Computed values

hexafluoroacetylacetone (enol) adsorbed on Si(100)-(2×1), with one NH2 and one H on each dimer, and every NH2 on the same side of the row (coverage 0.85 per nm², reacted: 1 of its O on 1 Si, 1 of its C on 1 Si, inserted into a surface bond, and in the surface 1 Si-Si bond opened) was studied in HSE06-D3//r2SCAN+rVV10 (remark: not checked against measurements; other products may be lower), where its ΔE$_{ads}$, reactive, from the gas phase (exothermic < 0) equals -1.56 eV.

SiH3(NMe2) adsorbed on α-cristobalite SiO2(101) with 4.9 OCH3 per nm² (coverage 0.61 per nm², reacted: split into SiH3 (on O) and C3H9N (with CH3 from the surface, unbound), 1 Si-N bond opened) was studied in HSE06-D3//r2SCAN+rVV10 (remark: not checked against measurements; other products may be lower), where its ΔE$_{ads}$, reactive, from the gas phase (exothermic < 0) equals -1.65 eV.

Within RPBE-D3//r2SCAN+rVV10, Sn(NMe2)4 adsorbed on hydroxylated monoclinic HfO2(001), with 7.6 bridging OH per nm² (coverage 0.95 per nm², reacted: SnC8H25N4 (with H from the surface, on Hf and O)) (remark: not checked against measurements; other products may be lower) is found to have a ΔE$_{ads}$, reactive, from the gas phase (exothermic < 0) of -2.05 eV.

Within RPBE-D3//r2SCAN+rVV10, SiH2(NEt2)2 adsorbed on fluorinated rutile TiO2(110), with 5.2 terminal F and 5.2 bridging F per nm² (coverage 0.65 per nm², reacted: SiC8H22N2F (with F from the surface, unbound), 1 Si-H bond opened and 1 N-H bond formed) (remark: not checked against measurements; electrons probably enter the slab's conduction band, so it's sensitive to the cell and method; depends on the slab's thickness; the surface is metastable, as it has a lower form; other products may be lower) is found to have a ΔE$_{ads}$, reactive, from the gas phase (exothermic < 0) of -3.50 eV.

Within rev-vdW-DF2, MoCl$_5$ adsorbed on bare θ-TaN(0001), ending in Ta (coverage 1.12 per nm², reacted: split into MoCl2 (on Ta) and 3 × Cl (on Ta), 3 Mo-Cl bonds opened) (remark: the same calculation in r2SCAN+rVV10 missed its lab check; the surface is metastable, as it has a lower form) is found to have a ΔE$_{ads}$, reactive, from the gas phase (exothermic < 0) of -9.82 eV.

Within rev-vdW-DF2//r2SCAN+rVV10, SiHMe3 adsorbed on Ge(100)-(2×1), with one OH and one H on each dimer, and every OH on the same side of the row (coverage 0.78 per nm², reacted: split into SiC3H10O (with OH from the surface, unbound) and H (on Ge), 1 Si-H bond opened) (remark: not checked against measurements; other products may be lower) is found to have a ΔE$_{ads}$, reactive, from the gas phase (exothermic < 0) of -1.30 eV.

Within r2SCAN+rVV10, WCl5 adsorbed on bare TiN(111), ending in Ti (coverage 1.08 per nm², reacted: split into W (on Ti) and 5 × Cl (on Ti), 5 W-Cl bonds opened) (remark: this method missed its lab check; the slab's magnetism is unchecked; the slab's magnetism is probably much exaggerated; other products may be lower) is found to have a ΔE$_{ads}$, reactive, from the gas phase (exothermic < 0) of -11.22 eV.

NH2 adsorbed on β-Si3N4(0001) with 6.0 Cl and 6.0 NH per nm² (coverage 0.67 per nm², reacted: its N on 1 Si, Cl came loose from the slab, and in the surface 1 Si-Cl bond opened) was studied in r2SCAN+rVV10 (remark: not checked against measurements; other products may be lower), where its ΔE$_{ads}$, reactive, from the gas phase (exothermic < 0) equals -0.88 eV.

Within RPBE-D3//r2SCAN+rVV10, acetylacetone (enol) adsorbed on hydroxylated α-Al2O3(1-102), with 4.1 terminal OH and 4.1 bridging OH per nm² (coverage 0.82 per nm², reacted: split into C5H7O2 (on Al) and H (on O), 1 O-H bond opened) (remark: not checked against measurements; other products may be lower) is found to have a ΔE$_{ads}$, reactive, from the gas phase (exothermic < 0) of -1.47 eV.